Computed values

Crystal  Space group  System  Functional  Remark  Result
VPt3S8  P-3m1  Nb substituting for Pt (site 1 of 2), 1 in 9  HSE06 hybrid DFT  doubtful: the run may have ended in a false, metastable or unconverged electronic or spin state  cell spin magnetic moment 2.26 Bohr magnetons
chromium dinitride  P-6m2  (11-20) surface, 9.4 Å slab  r2SCAN+rVV10  doubtful: it includes the strain energy of another functional's geometry  surface energy σ 2.8 J/m2
CsRbTc2F12  R-3m  -  vdW-DF-C09  -  ΔH_mix relative to CsTcF6 (R-3m) and RbTcF6 (R-3m) 0.679 meV per atom
ScIrAu2  P4/mmm  neutral Au vacancy, 32-atom cell, from the pure elements  PET-MAD-S 1.6 (machine-learned potential)  -  formation energy 1.5 eV
W7Ni6  R-3m  (10-11) surface, 12.2 Å slab  r2SCAN meta-GGA  -  surface energy σ 3.2 J/m2
CrAl  Pnma  (010) surface, 8.3 Å slab  DFT (PBEsol)  doubtful  surface energy σ 2.0 J/m2
MgHfBi  P4/nmm  (100) surface, 10.8 Å slab  HISS+SOC  -  density of states N(E) averaged over approximately E_F ± 0.2 eV 0.329 states/eV per atom
Sc2SnO2  I4/mmm  (100) surface, 5.3 Å slab  DFT (PBEsol)  -  surface energy σ 1.0 J/m2
Ca3Ga2Ge2  Immm  (010) surface, 4.4 Å film  DFT-LDA  -  density of states N(E) averaged over approximately E_F ± 0.2 eV 0.896 states/eV per atom
USbTe  P4/nmm  Hf substituting for U, 1 in 8  DFT (PBEsol)  -  energy of substitution -0.1 eV
WMoS2Se2  Pmn2_1  gallium atom occupying a tungsten lattice site, 1 in every 4 substituted  DFT (PBEsol)  doubtful: it includes the strain energy of another functional's geometry  energy of substitution 4.2 eV
PtAu5Ag4  P4/mmm  (110) surface, 8.1 Å slab  DFT (PBEsol)  -  surface energy σ 1.3 J/m2
HfTaAu  P4/nmm  (100) surface, 6.9 Å slab  optB88-vdW  -  work function φ 4.1 eV
Ti4Cu3O12  Im-3  hafnium atom occupying a titanium lattice site, 1 in every 8 substituted  HSE06 hybrid DFT  -  density of states N(E) averaged over approximately E_F ± 0.4 eV 0.269 states/eV per atom
D022 TaAl3  I4/mmm  -  MS2  -  density of states N(E) averaged over approximately E_F ± 0.4 eV 0.189 states/eV per atom
Ta4W  I4/m  (100) surface, 10.9 Å slab  r2SCAN meta-GGA  -  mean nearest-neighbour (NN) spacing 2.733 Å; film thickness measured between the outermost atomic centers 9.821 Å; smallest interatomic separation 2.684 Å
phi-AgIn2  I4/mcm  Au substituting for Ag, 1 in 8  rMS-RPBEl  -  density of states N(E) averaged over approximately E_F ± 0.4 eV 0.376 states/eV per atom
Rb2Ag2ZrSe2Te2  C2  -  HSE06 hybrid DFT  -  calculated widest gap in the density of states around E_F 2.430 eV; calculated gap between the highest occupied and lowest unoccupied levels 2.430 eV
YAlN2  Pna21  (010) surface, 14.0 Å film  optB88-vdW  -  electron affinity (EA) 2.1 eV
ScBiTe3  R3m  -  rVV10  -  calculated band gap E_g 0.7 eV
HfTiC2  R3m  -  MACE-MPA-0 (machine-learned potential)  -  incompressibility 250 GPa
Co5Ni3Ag2  P3m1  cadmium atom occupying a silver lattice site (next to 6 Ag, 3 Co and 3 Ni), doped with 12.5% cadmium  TASK  -  density of states N(E) averaged over approximately E_F ± 0.4 eV 0.791 states/eV per atom; degree of spin polarisation around E_F -65.66 %; cell spin magnetic moment 43.89 Bohr magnetons; highest spin moment of any atom 1.937 Bohr magnetons
Fr2NiO2  I4/mmm  chlorine atom occupying an oxygen lattice site, 1 in every 10 substituted  r2SCAN+rVV10  -  calculated widest gap in the density of states around E_F 1.044 eV; calculated gap between the highest occupied and lowest unoccupied levels 0.000 eV
Bi3O5  P-1  -  HSE06 hybrid DFT  -  calculated widest gap in the density of states around E_F 2.329 eV; calculated gap between the highest occupied and lowest unoccupied levels 2.329 eV
Ta2AlC MAX phase  -  mercury atom occupying an aluminum lattice site, 1 in every 8 substituted  optPBE-vdW  doubtful: it includes the strain energy of another functional's geometry  energy of substitution 1.3 eV
Hf2ZrTiSe8  C2/m  -  DFT-LDA  -  calculated band gap E_g 0.0 eV
V2Se3  P21/m  -  PET-OMat-S (machine-learned potential)  -  enthalpy of formation -0.7 eV per atom
HfTaVC2  R3m  neutral hafnium-site vacancy, 35-atom host supercell  r2SCAN meta-GGA  -  mean radial shift ⟨Δr⟩ of the defect's first neighbours (negative if inward) -0.005 Å; largest displacement magnitude among host-lattice atoms 0.083 Å
Ca2MgPt2  Immm  (100) surface, 8.6 Å slab  r2SCAN+rVV10+SOC  doubtful: it includes the strain energy of another functional's geometry  surface energy σ 1.2 J/m2
silver zinc phosphate  I-4  (100) surface, 7.7 Å slab  HSEsol  -  ionization potential (IP) 8.0 eV
HgIn4P4S  R3m  -  HLE17  -  electron effective mass 0.07 mₑ
Nb6FeSn2  P31m  cadmium atom occupying a tin lattice site, 1 in every 6 substituted  DFT (PBEsol)  -  energy of substitution 1.5 eV